CaIn2As2 (No. 194)
functional: r2SCAN+rVV10
conduction-band effective mass: 0.08 m_0